Calculated properties

DFT (r2SCAN) predicts that N_O defect near the interface between amorphous HfO2 and the amorphous InGaZn4O7 beneath it (6.5 Å deep in the a-InGaZn4O7 layer measured from interface 2, bonded to 1 Ga, 1 In and 2 Zn) (remark: one site in one model; includes a wider rearrangement of the stack; not converged with the cell's size; the same calculation in HSE06 missed its lab check) has an effective U for charge state +1 of -1.05 eV and an effective U for charge state 0 of 0.47 eV.
r2SCAN+rVV10 predicts that the band of the antisymmetric Si-O stretch of O bonded to two Si (one mode per cell) at the reacting site after the step O-H* + SiMe3(NEt2) → O-SiMe2(NEt2)* + CH4 on amorphous SiO2 with a surface OH density of 4.1 nm⁻² (slab model with a cell area of 1.5 nm²) (remark: such values missed their lab check in r2SCAN+rVV10; one small patch, and a learned potential made the glass; the product may have lower forms) has a harmonic normal-mode frequency of 1151 1/cm and a harmonic vibrational frequency upon H-to-D isotopic substitution of 1150 1/cm.